Calculations on the (011) facet of orthorhombic Ti3N2 (Immm) with r2SCAN meta-GGA yield a γ_surf of 2.4 J m-2.